Task: estimate the PET-OMat-S (machine-learned potential) result for In2BiSbTe4 (C2/m).
Answer: Voigt–Reuss–Hill shear modulus 15.14 GPa, Young's modulus E in the Hill approximation 38.50 GPa, VRH Poisson's ratio 0.271, longitudinal sound speed in the polycrystalline material 2.723 km s⁻¹, polycrystalline transverse sound velocity 1.526 km s⁻¹ and Debye characteristic temperature from elastic data 155.8 K

Q: What does PBEsol give for MgScAlO4 (R3m) (+1% biaxial strain parallel to (0001))?
A: The theoretical Eg^dir is 4.179 eV.

Task: estimate the LDA result for ScBi2SbTe6 (R3m) (+1.2% biaxial strain parallel to (0001)).
Answer: conduction-band effective mass 0.28 m₀

Task: estimate the PBE+rVV10L result for HfSiO4 (F-43m) (with the lattice vectors of GeSiO4).
Answer: conduction-band effective mass 0.65 m₀

Task: estimate the EAM (force field) result for TiW (R-3m).
Answer: E − E(R3) -102.8 meV/atom

Q: What does PBEsol+D3(BJ) give for In2AlN2Sb (P3m1) (remark: doubtful: it includes the strain energy of another functional's geometry)?
A: The ΔEf is -0.2 eV atom⁻¹.

Q: What does PET-OMat-S (machine-learned potential) give for Cd4SSeTe2 (P3m1)?
A: The single-crystal elastic constant C44 is 12.45 GPa, the VRH Poisson's ratio is 0.341, the longitudinal sound speed in the polycrystalline material is 3.344 km s⁻¹, the polycrystalline transverse sound velocity is 1.643 km s⁻¹ and the Debye characteristic temperature from elastic data is 173.0 K.

Q: What does PBEsol give for RuNiGe2 (P4/mmm)?
A: The in-plane ρ0 × λ (⊥ c) is 9.834 10⁻¹⁶ Ω m² and the bulk resistivity × MFP, c direction is 13.77 10⁻¹⁶ Ω m².